DFT results

GLLB-SC predicts that a sheet of In2Ga4Se3S3 has a theoretical Eg of 3.3 eV.